HfO2 (P42/nmc), (100) surface, 10.8 Å film by LDA (remark: doubtful: the cells may differ in a second way, such as a distortion that only some of them made, so their differences needn't come from the stated change) -> specific surface energy 1.45 J/m2
hafnium palladium silicide HfPdSi (Pnma), (0 0 1) surface plane, 15.0 Å slab by r²SCAN -> specific surface energy 2.54 J/m2
tungsten molybdenum silicide WMoSi4 (Cmmm), (1 0 0) surface plane, 9.0 Å slab by PET-OMat-S (machine-learned potential) -> specific surface energy 2.03 J/m2
lead germanide PbGe (F-43m), (1 1 0) surface plane, 9.1 Å slab by GGA-PBE -> specific surface energy 0.50 J/m2
Ta-W-Mo compound Ta2WMo2 (C2/m), (1 0 0) surface plane, 13.1 Å slab by GGA-PBEsol (remark: doubtful: it includes the strain energy of another functional's geometry) -> specific surface energy 3.41 J/m2
zirconium titanium nitride ZrTi2N3 (Immm), (0 0 1) surface plane, 18.6 Å slab by GGA-PBEsol (remark: doubtful: it includes the strain energy of another functional's geometry) -> specific surface energy 3.13 J/m2
Zr2SiGe (Pmn21), (1 0 0) surface plane, 11.5 Å slab by r2SCAN+D3(BJ) -> specific surface energy 2.04 J/m2
hafnium titanium carbide HfTiC2 (R-3m), (10-10) surface plane, 5.5 Å slab by PET-OMat-S (machine-learned potential) -> specific surface energy 3.50 J/m2
niobium tungsten oxide NbWO4 (P-421m), (1 0 0) surface plane, 4.9 Å slab by GGA-PBE (remark: doubtful: it includes the strain energy of another functional's geometry) -> specific surface energy 1.36 J/m2
Ti-W compound TiW7 (Cmmm), (0 1 0) surface plane, 6.7 Å slab by GGA-PBEsol -> specific surface energy 3.47 J/m2
Li-Mg-Sn compound LiMg2Sn (Cm), (0 1 0) surface plane, 9.7 Å slab by PBE+D3(BJ) (remark: doubtful: it includes the strain energy of another functional's geometry) -> specific surface energy 0.82 J/m2
Mg-Ag compound MgAg (R-3m), (10-10) surface plane, 4.3 Å slab by GGA-PBE (remark: doubtful: it includes the strain energy of another functional's geometry) -> specific surface energy 0.75 J/m2